Relaxed structures from a DFT study of these cases:
- an O vacancy with added 2 H near the interface of amorphous SiO2 on amorphous InGaZnO4 (model 2)
- an O vacancy near the interface of amorphous SiO2 on amorphous InGaZnO4 (model 2)

They can include metastable forms and reference structures, such as a clean host or a free molecule. Learned potentials proposed many of the starting structures, and made any amorphous part.

A periodic cell (Ga20H2In20O149Si35Zn20, charge +4), relaxed in r2SCAN:
246
Lattice="11 0 0 0 11 0 0 0 26.7144" pbc="T T T"
Zn 8.777 1.381 0.063
O 4.568 3.236 0.059
O 1.157 7.032 0.098
O 3.647 9.025 0.159
O 6.772 1.505 0.331
In 10.712 9.183 0.275
Zn 10.789 3.471 0.51
O 7.063 4.031 0.627
O 6.656 6.946 0.723
O 6.577 9.581 0.696
Ga 2.599 10.399 0.829
O 9.415 10.74 0.888
Zn 5.663 0.228 1.213
Zn 2.686 7.681 1.224
Zn 0.074 6.107 1.549
O 3.805 0.504 1.562
Zn 2.79 2.19 1.587
O 9.408 2.561 1.594
O 3.858 6.275 1.591
O 1.371 9.291 1.71
O 1 4.357 1.844
O 9.133 5.646 1.811
O 9.667 8.267 1.996
In 8.084 9.732 2.239
Zn 10.24 0.878 2.284
O 1.098 1.417 2.52
In 5.634 6.754 2.515
In 8.085 3.793 2.663
O 3.383 3.274 3.012
In 2.823 5.261 3.03
Ga 8.765 6.991 3.062
O 1.125 6.859 3.167
O 6.239 10.768 3.217
O 7.2 8.06 3.305
O 3.433 8.815 3.349
O 6.845 5.321 3.485
Ga 1.548 8.686 3.529
O 8.912 0.14 3.601
O 6.715 2.475 3.585
In 0.56 3.228 3.586
Ga 4.589 10.176 3.817
Zn 4.848 2.556 3.954
O 9.701 3.935 4.098
Zn 1.786 0.716 4.25
O 4.447 6.319 4.319
O 3.73 0.727 4.433
Ga 7.349 0.992 4.443
O 0.807 9.999 4.614
O 9.408 6.915 4.795
O 1.798 4.639 4.861
Ga 5.964 5.268 5.137
In 0.425 6.302 5.191
Zn 6.926 8.611 5.208
Zn 10.048 0.064 5.29
O 0.499 1.881 5.263
Ga 3.829 7.748 5.409
O 5.043 9.211 5.402
O 1.911 7.835 5.541
O 4.794 3.858 5.644
O 8.651 1.38 5.834
In 9.526 3.232 6.045
O 6.764 6.78 5.991
O 6.173 1.082 6.078
O 8.321 9.608 6.101
Ga 2.988 3.964 6.19
O 7.597 4.332 6.219
Ga 8.521 6.035 6.288
In 4.207 0.544 6.495
Ga 1.178 9.463 6.499
O 10.264 5.276 6.6
O 2.75 2.215 6.821
Zn 6.388 2.977 7.04
O 4.199 6.803 6.98
O 2.842 10.054 7.044
O 0.079 10.92 7.037
Zn 7.751 0.313 7.262
Ga 0.895 1.579 7.29
O 10.919 8.325 7.453
Ga 9.113 8.764 7.514
O 2.251 4.853 7.661
O 10.649 2.887 7.816
Zn 5.949 7.063 7.802
O 8.521 7.031 7.978
Zn 0.312 4.682 8.167
Ga 3.049 6.367 8.306
O 7.531 1.868 8.518
O 4.557 0.565 8.585
O 5.187 3.239 8.556
Zn 3.349 2.33 8.843
O 2.331 7.979 8.835
O 8.34 9.932 8.762
O 5.512 8.592 8.914
In 3.702 9.652 8.943
O 6.464 5.58 8.971
O 1.671 1.372 9.074
Ga 0.535 7.823 9.174
Ga 8.146 5.966 9.502
O 0.189 6.088 9.485
Ga 8.656 2.616 9.767
In 5.831 1.556 9.892
Ga 5.235 4.557 9.94
O 3.86 5.87 9.921
O 9.03 4.411 9.993
Zn 9.624 10.572 10.078
In 6.941 9.12 10.246
O 9.942 1.424 10.255
O 10.849 9.045 10.421
Ga 0.697 1.853 10.523
O 4.042 3.088 10.669
O 7.928 7.21 10.909
O 3.302 10.254 10.892
O 1.06 3.614 10.981
Zn 10.662 4.959 10.99
O 7.43 2.243 11.219
O 5.978 10.833 11.177
Ga 3.656 6.958 11.387
O 2.109 7.835 11.597
In 1.443 9.844 11.645
O 8.466 9.838 11.595
Ga 2.742 3.797 11.711
O 5.991 4.851 11.71
O 5.093 7.972 12.011
O 1.008 0.867 12.058
In 9.531 8.113 12.175
O 2.909 5.566 12.526
O 10.364 6.175 12.451
In 7.482 0.492 12.575
In 6.595 6.597 12.605
In 4.451 9.982 12.59
Zn 7.004 3.526 12.681
Zn 1.145 6.669 12.722
H 9.11 5.239 13.167
O 0.264 8.766 13.295
O 2.86 3.076 13.384
O 6.272 2.103 13.72
O 8.486 4.657 13.69
O 8.113 7.528 13.711
O 2.5 10.04 13.677
O 9.035 0.562 13.858
In 1.112 1.851 13.888
O 10.619 3.233 13.895
O 5.827 10.637 13.992
In 3.638 4.731 14.345
O 5.38 5.987 14.337
Si 1.162 9.527 14.437
Si 5.753 1.052 14.844
Si 9.51 3.868 14.823
O 0.264 10.806 14.937
Si 9.598 10.815 15.137
Si 8.124 7.981 15.294
O 9.01 9.318 15.333
O 4.236 1.282 15.351
O 3.945 7.839 15.468
O 8.437 2.954 15.592
O 2.184 5.999 15.601
Si 5.34 7.015 15.631
O 6.534 8.078 15.648
O 1.787 2.355 15.72
O 1.406 8.532 15.677
O 10.152 4.889 15.945
H 1.405 5.522 15.944
O 6.738 1.042 16.127
Si 3.268 2.215 16.241
O 4.061 3.755 16.213
Si 2.545 7.549 16.216
O 8.717 6.943 16.351
O 9.33 0.631 16.499
Si 8.139 1.716 16.602
O 5.247 6.034 16.901
Si 9.446 5.752 17.161
Si 4.79 4.594 17.484
O 3.204 1.797 17.771
O 2.692 7.607 17.775
O 6.037 3.75 17.971
O 8.386 4.89 18.006
O 8.106 2.252 18.114
O 10.543 6.351 18.183
O 0.748 0.713 18.473
Si 7.527 3.667 18.629
O 3.674 4.811 18.597
Si 2.005 1.71 18.857
O 1.391 3.166 19.203
O 9.843 9.739 19.349
Si 2.658 7.928 19.374
Si 10.845 0.006 19.641
O 3.077 9.449 19.661
Si 10.875 6.595 19.776
O 1.182 7.533 19.858
O 2.839 1.097 20.099
Si 3.826 5.371 20.132
O 3.713 6.972 20.105
O 7.469 3.71 20.23
O 9.917 1.111 20.403
O 0.129 5.138 20.452
Si 1.247 3.969 20.608
O 5.293 5.054 20.624
O 9.725 7.426 20.561
Si 9.282 8.98 20.718
O 0.95 10.454 20.705
Si 2.545 10.615 20.666
O 2.659 4.675 20.988
O 7.692 9.019 21.087
Si 6.548 4.409 21.372
O 0.941 2.855 21.735
Si 9.364 0.605 21.85
O 9.807 9.995 21.937
O 7.745 0.532 21.977
O 7.364 5.598 22.07
O 3.158 10.542 22.127
Si 7.23 10.007 22.32
O 5.961 3.318 22.401
O 5.636 9.889 22.424
O 9.987 1.579 22.977
Si 0.426 2.307 23.148
Si 4.407 10.666 23.108
O 9.533 4.958 23.354
Si 8.216 5.923 23.394
O 8.875 7.415 23.408
O 4.89 1.155 23.471
Si 5.301 2.688 23.707
O 7.835 9.717 23.821
O 1.342 1.246 23.997
O 3.909 3.408 24.219
O 0.492 3.557 24.173
O 0.769 6.12 24.353
Si 10.686 4.912 24.453
Si 8.884 8.65 24.45
O 3.895 9.96 24.472
O 7.361 5.654 24.713
O 6.371 2.874 24.92
O 3.009 7.418 24.921
O 10.308 9.135 24.997
O 5.552 8.151 25.333
Si 4.01 8.621 25.331
Si 1.892 6.385 25.47
Si 1.094 1.301 25.599
Si 3.337 3.555 25.713
O 2.602 4.973 25.91
O 8.175 8.112 25.868
O 10.111 4.894 26
O 10.656 1.858 26.079
O 2.265 2.369 26.245
O 1.363 10.867 26.302
Si 6.188 2.944 26.527
Si 6.671 8.26 26.48
In 8.149 5.648 26.566

A periodic cell (Ga20In20O149Si35Zn20, charge +2), relaxed in r2SCAN:
244
Lattice="11 0 0 0 11 0 0 0 26.7144" pbc="T T T"
O 4.57 3.237 0.011
Zn 8.754 1.382 0.086
O 1.173 7.017 0.125
O 3.593 9.072 0.111
O 6.748 1.482 0.281
In 10.686 9.203 0.325
Zn 10.752 3.48 0.546
O 7.07 3.995 0.558
O 6.591 6.948 0.728
O 6.556 9.585 0.728
Ga 2.568 10.41 0.891
O 9.387 10.757 0.938
Zn 5.647 0.248 1.245
Zn 2.722 7.702 1.224
O 3.786 0.558 1.53
Zn 2.751 2.225 1.593
O 9.364 2.561 1.602
Zn 0.082 6.116 1.593
O 3.848 6.264 1.626
O 1.329 9.29 1.729
O 9.116 5.654 1.815
O 0.974 4.357 1.861
O 9.623 8.278 2.006
Zn 10.211 0.909 2.341
In 8.059 9.76 2.299
O 1.08 1.425 2.522
In 5.603 6.81 2.562
In 8.056 3.791 2.678
O 3.351 3.287 3.023
In 2.836 5.29 3.114
Ga 8.752 6.993 3.081
O 3.464 8.876 3.14
O 1.133 6.859 3.211
O 6.23 10.782 3.233
O 7.192 8.072 3.34
O 6.814 5.327 3.461
Ga 1.619 8.672 3.548
O 6.691 2.47 3.612
In 0.576 3.252 3.626
O 8.897 0.179 3.665
Ga 4.587 10.158 3.821
Zn 4.809 2.555 3.993
O 9.682 3.913 4.099
Zn 1.769 0.717 4.256
O 4.433 6.353 4.362
O 3.718 0.696 4.456
Ga 7.331 1.022 4.539
O 0.865 9.974 4.629
O 9.419 6.914 4.797
O 1.792 4.658 4.924
Ga 5.991 5.24 5.149
O 0.475 1.875 5.245
In 0.435 6.328 5.275
Zn 6.931 8.621 5.271
Zn 10.001 0.073 5.368
O 5.018 9.182 5.388
O 4.749 3.883 5.588
Ga 3.891 7.689 5.586
O 1.988 7.829 5.559
O 8.625 1.409 5.948
O 6.744 6.777 5.978
O 6.154 1.078 6.12
In 9.516 3.266 6.068
O 8.323 9.668 6.104
O 7.565 4.343 6.192
Ga 3 4 6.286
Ga 8.508 6.077 6.314
In 4.192 0.529 6.533
Ga 1.21 9.477 6.514
O 10.23 5.295 6.643
O 2.749 2.213 6.774
O 0.129 10.942 7.02
O 4.3 6.775 7.12
O 2.895 9.96 7.119
Zn 6.368 3.047 7.167
Ga 0.914 1.613 7.282
Zn 7.701 0.384 7.42
O 10.932 8.354 7.431
Ga 9.1 8.834 7.538
O 2.171 4.925 7.713
O 10.688 2.922 7.786
O 8.455 7.134 7.93
Zn 6.145 6.944 7.951
Zn 0.243 4.691 8.328
O 4.955 3.539 8.387
Ga 3.125 6.323 8.419
O 4.591 0.569 8.603
O 7.347 1.962 8.654
Zn 3.395 2.352 8.835
O 8.339 9.956 8.823
O 5.599 8.546 8.943
O 1.705 1.414 9.033
O 6.89 5.442 9.009
In 3.78 9.577 9.002
O 2.283 7.833 9.069
Ga 0.446 7.783 9.169
O 10.622 6.18 9.42
Ga 8.642 5.93 9.571
Ga 8.565 2.564 9.94
Ga 5.468 4.573 9.872
O 4.138 5.927 9.901
In 5.712 1.392 10.141
O 9.935 1.375 10.11
Zn 9.612 10.518 10.211
O 9.154 4.246 10.34
Ga 0.664 1.889 10.439
In 6.972 8.891 10.436
O 10.982 9.056 10.462
O 4.16 2.875 10.676
O 1.127 3.628 10.921
O 3.365 10.329 10.867
O 8.188 7.103 10.979
O 7.385 2.052 11.327
O 5.972 10.632 11.288
Ga 4.02 6.857 11.498
Ga 2.849 3.707 11.652
O 5.968 4.774 11.681
O 8.536 9.733 11.696
In 1.544 9.918 11.661
Zn 10.55 4.596 11.769
O 0.912 0.926 11.999
O 5.558 7.852 11.954
In 9.744 8.039 12.239
O 2.858 8.091 12.238
O 3.081 5.471 12.325
O 10.914 6.347 12.395
In 7.415 0.308 12.698
Zn 6.859 3.385 12.717
In 6.965 6.31 12.705
In 4.404 9.697 12.668
Zn 1.54 6.891 13.152
O 0.438 8.935 13.306
O 2.789 3.127 13.383
O 10.429 3.456 13.575
O 8.129 4.65 13.555
O 6.1 1.942 13.671
O 2.538 10.406 13.693
O 9.038 0.656 13.838
In 0.983 2.01 13.782
O 8.368 7.458 13.794
O 5.735 10.501 14.097
In 3.549 4.863 14.294
O 5.364 6.076 14.278
Si 1.26 9.785 14.455
Si 9.247 4.007 14.578
Si 5.622 0.962 14.862
O 0.257 10.987 14.932
O 2.24 6.382 15.028
Si 9.608 10.909 15.119
Si 8.268 8.013 15.32
O 9.055 9.409 15.275
O 4.131 1.28 15.386
O 8.403 2.91 15.423
O 4.123 8.096 15.521
O 1.644 2.404 15.649
Si 5.388 7.08 15.58
O 6.678 8.021 15.648
O 1.579 8.85 15.714
O 9.891 4.955 15.752
Si 2.623 7.655 15.997
O 6.666 1.056 16.107
O 3.936 3.816 16.136
Si 3.133 2.28 16.154
O 9.271 0.675 16.493
Si 8.076 1.761 16.508
O 8.915 7.171 16.512
O 5.185 6.06 16.83
Si 9.409 5.754 17.09
Si 4.705 4.625 17.393
O 2.641 7.434 17.58
O 3.084 1.902 17.701
O 5.935 3.748 17.881
O 8.218 4.988 17.874
O 8.065 2.345 18.01
O 10.533 6.085 18.201
O 0.679 0.743 18.424
Si 7.431 3.733 18.518
O 3.643 4.799 18.569
Si 1.938 1.737 18.811
Si 2.599 7.877 19.14
O 1.329 3.167 19.248
O 9.789 9.747 19.314
O 2.997 9.421 19.401
Si 10.814 10.998 19.589
Si 10.863 6.529 19.731
O 1.133 7.517 19.691
O 2.811 1.053 19.996
O 3.644 6.995 19.985
O 7.391 3.763 20.131
Si 3.805 5.401 20.075
O 9.925 1.102 20.402
O 9.723 7.406 20.501
Si 2.536 10.542 20.491
Si 1.261 3.974 20.647
O 0.154 5.157 20.562
O 5.275 5.166 20.614
O 0.941 10.401 20.607
Si 9.286 8.957 20.682
O 2.689 4.673 20.979
O 7.704 8.988 21.093
Si 6.508 4.434 21.316
Si 9.387 0.576 21.842
O 0.991 2.85 21.779
O 9.826 9.966 21.909
O 3.211 10.403 21.929
O 7.768 0.506 21.979
O 7.37 5.562 22.067
O 5.894 3.331 22.33
Si 7.255 9.981 22.323
O 5.667 9.859 22.433
O 10.007 1.551 22.971
Si 4.374 10.625 22.997
Si 0.437 2.294 23.169
O 4.794 1.147 23.318
O 9.52 4.929 23.372
Si 8.2 5.888 23.402
O 8.863 7.381 23.433
Si 5.24 2.662 23.626
O 7.863 9.702 23.823
O 1.337 1.231 24.029
O 3.862 3.378 24.184
O 0.478 3.544 24.198
O 0.749 6.109 24.378
O 3.825 9.944 24.363
Si 10.669 4.899 24.476
Si 8.872 8.615 24.477
O 7.336 5.626 24.717
O 6.317 2.803 24.842
O 2.992 7.417 24.914
O 10.291 9.09 25.044
O 5.52 8.211 25.335
Si 3.967 8.654 25.295
Si 1.883 6.384 25.485
Si 1.074 1.306 25.632
Si 3.325 3.547 25.691
O 2.613 4.974 25.893
O 8.127 8.094 25.879
O 10.081 4.89 26.013
O 10.633 1.867 26.096
O 2.245 2.384 26.251
O 1.336 10.88 26.343
Si 6.179 2.922 26.458
Si 6.627 8.274 26.502
In 8.117 5.666 26.582

A periodic cell (Ga20In20O149Si35Zn20, charge +2), relaxed in HSE06:
244
Lattice="11 0 0 0 11 0 0 0 26.7144" pbc="T T T"
O 3.583 9.051 0.047
Zn 8.728 1.378 0.061
O 1.225 6.98 0.111
O 6.72 1.463 0.254
In 10.655 9.246 0.273
Zn 10.742 3.46 0.556
O 7.053 3.967 0.56
O 6.617 6.919 0.698
O 6.541 9.548 0.67
Ga 2.556 10.388 0.814
O 9.357 10.761 0.919
Zn 5.612 0.207 1.201
Zn 2.77 7.691 1.197
O 3.746 0.548 1.457
Zn 2.731 2.195 1.615
O 9.332 2.549 1.584
Zn 0.116 6.102 1.554
O 3.885 6.254 1.628
O 1.294 9.299 1.652
O 9.13 5.635 1.811
O 0.982 4.342 1.874
O 9.625 8.293 1.941
In 8.02 9.735 2.243
Zn 10.171 0.905 2.345
In 5.655 6.735 2.539
O 1.041 1.436 2.563
In 8.048 3.737 2.708
O 3.372 3.279 3.021
Ga 8.82 7.011 3.032
In 2.86 5.272 3.085
O 3.417 8.916 3.071
O 6.187 10.723 3.135
O 1.162 6.873 3.192
O 7.224 8.009 3.292
O 6.764 5.22 3.462
Ga 1.594 8.703 3.453
O 8.865 0.114 3.639
In 0.595 3.261 3.641
O 6.699 2.409 3.673
Ga 4.578 10.131 3.826
Zn 4.822 2.563 4.011
O 9.677 3.822 4.095
Zn 1.749 0.708 4.292
O 4.438 6.301 4.337
O 3.721 0.678 4.484
Ga 7.332 0.927 4.542
O 0.879 9.937 4.613
O 9.481 6.859 4.736
O 1.83 4.675 4.909
Ga 5.972 5.219 5.151
In 0.49 6.341 5.247
Zn 6.946 8.607 5.222
O 0.595 1.971 5.305
O 5.022 9.049 5.291
Zn 9.913 10.888 5.389
Ga 3.891 7.618 5.565
O 2.009 7.798 5.617
O 4.76 3.877 5.664
O 8.647 1.36 5.934
O 6.787 6.742 5.947
O 6.23 0.537 6.03
O 8.486 9.489 5.98
In 9.561 3.199 6.06
O 7.667 4.362 6.215
Ga 2.991 3.99 6.279
Ga 8.58 6.08 6.261
In 4.245 0.57 6.547
Ga 1.262 9.465 6.506
O 10.3 5.294 6.598
O 2.809 2.234 6.89
O 0.169 10.934 6.953
O 4.346 6.733 7.113
O 2.942 9.98 7.11
Ga 0.913 1.605 7.29
Zn 7.662 0.446 7.431
O 10.974 8.382 7.477
Ga 9.138 8.816 7.526
Zn 6.688 3.594 7.663
O 2.229 4.916 7.743
O 10.691 2.925 7.804
Zn 6.202 7.008 7.892
O 8.483 7.113 7.912
Zn 0.276 4.71 8.285
Ga 3.158 6.344 8.416
O 4.624 0.584 8.61
O 7.461 2.03 8.658
O 8.346 9.975 8.75
O 5.127 3.411 8.758
Zn 3.334 2.276 8.926
O 6.93 5.4 8.944
O 5.612 8.55 8.938
In 3.805 9.609 8.988
O 1.627 1.346 9.056
O 2.315 7.836 9.078
Ga 0.482 7.798 9.19
O 10.646 6.193 9.412
Ga 8.691 5.967 9.572
O 4.172 5.995 9.921
Ga 8.608 2.578 10.007
Ga 5.528 4.724 9.988
In 5.686 1.529 10.131
O 9.933 1.368 10.208
Zn 9.599 10.508 10.159
O 9.134 4.285 10.374
In 6.935 8.935 10.442
Ga 0.665 1.885 10.489
O 10.983 9.064 10.481
O 3.928 2.644 10.803
O 3.334 10.277 10.857
O 1.08 3.63 10.968
O 8.143 7.115 10.967
O 5.951 10.698 11.248
O 7.363 2.104 11.341
Ga 3.968 6.904 11.525
Ga 2.791 3.696 11.72
O 8.503 9.748 11.657
In 1.521 9.95 11.686
Zn 10.539 4.623 11.798
O 5.972 4.806 11.755
O 5.525 7.887 11.959
O 0.928 0.951 12.059
In 9.708 8.072 12.233
O 3.087 5.478 12.328
O 2.82 8.113 12.278
O 10.87 6.388 12.408
In 4.378 9.743 12.647
In 7.374 0.334 12.669
Zn 6.892 3.408 12.778
In 6.934 6.369 12.754
Zn 1.482 6.95 13.189
O 0.407 8.958 13.324
O 2.703 3.219 13.478
O 10.385 3.455 13.605
O 8.111 4.701 13.618
O 6.1 1.956 13.68
O 2.514 10.411 13.705
In 0.951 2.041 13.838
O 8.329 7.529 13.8
O 8.96 0.595 13.861
O 5.694 10.528 14.073
In 3.513 4.937 14.324
O 5.332 6.136 14.305
Si 1.231 9.813 14.466
Si 9.225 4.02 14.616
O 0.218 0.009 14.93
Si 5.604 0.976 14.858
O 2.212 6.441 15.044
Si 9.575 10.899 15.144
Si 8.242 8.028 15.349
O 4.122 1.325 15.378
O 8.371 2.918 15.442
O 9.078 9.39 15.361
Si 5.363 7.129 15.614
O 4.099 8.139 15.566
O 1.624 2.377 15.705
O 6.653 8.067 15.671
O 1.553 8.894 15.736
O 9.9 4.937 15.789
Si 2.597 7.704 16.022
O 6.644 1.044 16.104
O 3.91 3.859 16.146
Si 3.128 2.31 16.165
O 9.247 0.688 16.503
Si 8.043 1.758 16.516
O 8.847 7.121 16.507
O 5.165 6.095 16.848
Si 9.409 5.746 17.113
Si 4.696 4.654 17.4
O 2.608 7.458 17.597
O 3.118 1.934 17.712
O 5.943 3.788 17.854
O 8.26 4.963 17.93
O 8.019 2.33 18.019
O 10.546 6.136 18.185
O 0.704 0.768 18.415
Si 7.418 3.728 18.529
O 3.655 4.818 18.591
Si 1.96 1.76 18.808
O 1.347 3.187 19.244
Si 2.598 7.896 19.156
O 9.816 9.767 19.273
O 2.995 9.439 19.401
Si 10.828 0.022 19.567
Si 10.866 6.55 19.723
O 1.146 7.521 19.723
O 2.825 1.07 19.991
O 3.659 7.021 19.984
O 7.347 3.747 20.135
Si 3.801 5.428 20.093
O 9.919 1.118 20.363
O 0.133 5.165 20.534
O 9.722 7.432 20.47
Si 2.538 10.564 20.484
Si 1.252 3.998 20.636
Si 9.291 8.982 20.632
O 0.944 10.434 20.597
O 5.256 5.181 20.658
O 2.663 4.718 20.98
O 7.708 9.014 21.021
Si 6.486 4.423 21.329
Si 9.378 0.592 21.8
O 0.979 2.878 21.766
O 7.763 0.516 21.936
O 9.818 9.986 21.861
O 3.21 10.421 21.918
O 7.365 5.532 22.078
O 5.877 3.308 22.323
Si 7.261 9.987 22.264
O 5.673 9.857 22.362
O 9.994 1.565 22.929
Si 4.394 10.608 22.966
Si 0.42 2.303 23.144
O 4.824 1.115 23.326
O 9.52 4.926 23.376
Si 8.2 5.878 23.401
O 8.849 7.373 23.398
Si 5.24 2.637 23.622
O 7.861 9.695 23.761
O 1.314 1.236 23.998
O 3.854 3.334 24.168
O 0.462 3.533 24.19
O 3.856 9.899 24.316
O 0.748 6.093 24.373
Si 8.857 8.61 24.434
Si 10.666 4.891 24.478
O 7.354 5.622 24.724
O 6.314 2.806 24.834
O 2.994 7.386 24.858
O 10.272 9.087 25.005
Si 3.973 8.611 25.244
O 5.513 8.144 25.305
Si 1.9 6.358 25.46
Si 1.057 1.317 25.599
Si 3.321 3.519 25.671
O 8.12 8.096 25.831
O 2.634 4.954 25.857
O 10.088 4.881 26.015
O 10.621 1.865 26.082
O 2.226 2.38 26.231
O 1.314 10.884 26.291
Si 6.163 2.905 26.448
Si 6.628 8.234 26.459
In 8.119 5.614 26.587
O 4.559 3.219 26.707

A periodic cell (Ga20H2In20O149Si35Zn20, charge +4), relaxed in HSE06:
246
Lattice="11 0 0 0 11 0 0 0 26.7144" pbc="T T T"
O 4.564 3.243 0.01
Zn 8.745 1.407 0.06
O 1.2 7.006 0.1
O 3.599 9.07 0.071
O 6.742 1.504 0.282
In 10.671 9.251 0.287
Zn 10.752 3.498 0.532
O 7.061 4.008 0.568
O 6.613 6.96 0.724
O 6.54 9.578 0.727
Ga 2.576 10.412 0.817
O 9.364 10.773 0.915
Zn 5.635 0.245 1.194
Zn 2.744 7.697 1.166
O 3.774 0.535 1.533
Zn 0.088 6.132 1.544
Zn 2.776 2.225 1.591
O 9.364 2.588 1.604
O 3.865 6.283 1.648
O 1.33 9.306 1.671
O 9.112 5.677 1.828
O 0.982 4.383 1.874
O 9.638 8.313 1.994
Zn 10.199 0.918 2.295
In 8.049 9.755 2.263
O 1.064 1.464 2.535
In 5.634 6.773 2.546
In 8.06 3.81 2.679
O 3.369 3.3 3.03
In 2.821 5.287 3.07
Ga 8.792 7.034 3.071
O 1.129 6.888 3.204
O 3.441 8.885 3.167
O 6.232 10.778 3.229
O 7.205 8.059 3.336
O 6.777 5.294 3.487
Ga 1.592 8.709 3.468
O 8.906 0.142 3.643
O 6.709 2.479 3.606
In 0.552 3.267 3.604
Ga 4.578 10.172 3.797
Zn 4.838 2.592 3.984
O 9.683 3.921 4.111
Zn 1.788 0.742 4.226
O 4.433 6.357 4.372
O 3.727 0.711 4.462
Ga 7.343 1.006 4.475
O 0.885 9.988 4.605
O 9.425 6.917 4.803
O 1.794 4.669 4.899
Ga 5.952 5.276 5.159
In 0.444 6.341 5.222
Zn 6.896 8.601 5.248
Zn 10.085 0.158 5.293
O 0.511 1.913 5.264
O 4.997 9.197 5.379
Ga 3.858 7.71 5.55
O 1.96 7.823 5.608
O 4.762 3.9 5.672
O 8.646 1.413 5.868
O 6.763 6.763 6.014
O 6.162 1.089 6.095
In 9.534 3.26 6.063
Ga 2.965 3.998 6.241
O 7.617 4.335 6.228
O 8.238 9.638 6.193
Ga 8.532 6.044 6.295
In 4.204 0.514 6.504
Ga 1.219 9.487 6.478
O 10.288 5.304 6.626
O 2.765 2.237 6.839
O 0.137 10.951 6.988
Zn 6.444 2.953 7.06
O 4.282 6.835 7.123
O 2.887 9.976 7.121
Zn 7.762 0.312 7.303
Ga 0.902 1.621 7.291
O 10.933 8.389 7.453
Ga 9.096 8.778 7.546
O 2.212 4.907 7.732
O 10.655 2.918 7.822
Zn 6.124 6.956 7.94
O 8.536 7.051 7.953
Zn 0.26 4.716 8.277
Ga 3.11 6.356 8.401
O 4.574 0.537 8.574
O 7.548 1.804 8.594
O 5.278 3.263 8.57
Zn 3.384 2.307 8.833
O 8.414 9.842 8.904
O 1.663 1.397 9.049
O 5.613 8.547 8.966
In 3.809 9.572 8.962
O 6.839 5.531 9.104
Ga 0.46 7.815 9.132
O 2.294 7.857 9.11
O 10.721 6.188 9.528
Ga 8.616 5.947 9.587
In 5.806 1.466 9.932
Ga 8.624 2.542 9.887
Ga 5.452 4.57 9.892
O 4.071 5.88 9.904
Zn 9.645 10.515 10.226
O 9.951 1.38 10.35
O 9.129 4.252 10.337
In 7.019 8.939 10.393
Ga 0.72 1.816 10.513
O 10.982 8.995 10.533
O 4.044 2.946 10.609
O 3.403 10.269 10.868
O 8.224 7.125 11.025
O 1.055 3.53 11.145
H 0.09 6.258 11.181
O 6.033 10.705 11.203
O 7.336 2.168 11.266
Ga 4.041 6.804 11.506
In 1.61 9.754 11.638
Ga 2.83 3.765 11.65
O 5.828 4.87 11.727
O 8.534 9.786 11.752
Zn 10.38 4.291 11.876
O 5.569 7.851 11.92
O 1.067 0.773 12
O 10.943 6.248 12.168
O 2.908 8.079 12.272
In 9.688 8.108 12.273
O 2.982 5.5 12.378
In 4.529 9.675 12.549
In 7.429 0.42 12.625
Zn 6.655 3.415 12.677
In 6.933 6.363 12.722
Zn 1.591 6.865 13.197
O 3.144 3.079 13.323
O 0.467 8.739 13.338
H 9.779 2.336 13.599
O 7.94 4.679 13.61
In 1.878 1.466 13.746
O 6.173 1.909 13.709
O 10.067 3.295 13.664
O 9.066 0.824 13.806
O 8.431 7.414 13.824
O 2.455 10.375 13.795
O 5.697 10.497 14.05
In 3.599 4.851 14.326
O 5.324 6.115 14.278
Si 1.172 9.657 14.515
Si 8.961 4.057 14.706
Si 5.631 0.921 14.87
O 0.19 10.865 14.933
O 2.237 6.329 15.055
Si 9.562 10.987 15.088
O 8.897 9.52 15.151
Si 8.239 8.065 15.316
O 4.133 1.3 15.364
O 1.757 2.413 15.506
O 8.16 2.975 15.556
Si 5.361 7.097 15.597
O 6.647 8.04 15.584
O 4.08 8.081 15.563
O 9.756 5.026 15.725
O 1.519 8.746 15.764
Si 2.606 7.593 16.059
O 6.625 0.964 16.151
Si 3.182 2.321 16.203
O 3.969 3.835 16.183
O 9.242 0.751 16.458
O 8.892 7.266 16.533
Si 7.981 1.746 16.599
O 5.22 6.068 16.836
Si 9.358 5.829 17.117
Si 4.725 4.659 17.45
O 2.648 7.387 17.629
O 3.051 1.905 17.71
O 5.942 3.768 17.924
O 8.209 5 17.884
O 8.012 2.326 18.09
O 10.518 6.133 18.178
O 0.668 0.752 18.426
Si 7.431 3.754 18.573
O 3.648 4.839 18.596
Si 1.915 1.738 18.841
Si 2.597 7.876 19.184
O 1.327 3.178 19.251
O 9.781 9.76 19.291
O 2.995 9.422 19.403
Si 10.807 0 19.594
Si 10.848 6.551 19.727
O 1.122 7.525 19.699
O 2.806 1.051 19.996
O 3.634 7.007 20.042
Si 3.79 5.415 20.122
O 7.41 3.814 20.17
O 9.922 1.111 20.39
O 0.127 5.166 20.525
O 9.701 7.424 20.473
Si 2.532 10.541 20.496
Si 1.234 3.99 20.648
O 5.258 5.156 20.642
O 0.938 10.4 20.596
Si 9.267 8.974 20.658
O 2.656 4.687 20.991
O 7.689 9.003 21.059
Si 6.5 4.456 21.355
Si 9.369 0.587 21.824
O 0.948 2.876 21.775
O 7.753 0.516 21.945
O 9.81 9.979 21.877
O 3.205 10.416 21.928
O 7.336 5.6 22.097
O 5.908 3.329 22.341
Si 7.247 9.993 22.292
O 5.662 9.864 22.399
O 9.983 1.555 22.959
Si 4.383 10.63 22.981
Si 0.401 2.31 23.162
O 4.812 1.142 23.323
O 9.494 4.955 23.386
Si 8.184 5.922 23.418
O 8.855 7.405 23.43
Si 5.25 2.656 23.63
O 7.858 9.725 23.792
O 1.317 1.258 24.014
O 3.869 3.368 24.177
O 0.432 3.548 24.2
O 3.841 9.938 24.343
O 0.75 6.107 24.359
Si 10.653 4.918 24.474
Si 8.861 8.646 24.46
O 7.33 5.667 24.736
O 6.319 2.818 24.85
O 3.001 7.41 24.88
O 10.28 9.116 25.026
O 5.524 8.197 25.325
Si 3.977 8.642 25.256
Si 1.894 6.379 25.451
Si 1.069 1.336 25.612
Si 3.33 3.55 25.675
O 2.627 4.977 25.869
O 8.127 8.139 25.87
O 10.084 4.926 26.022
O 10.634 1.883 26.103
O 2.245 2.397 26.244
O 1.326 10.908 26.316
Si 6.173 2.939 26.46
Si 6.629 8.277 26.486
In 8.113 5.664 26.583
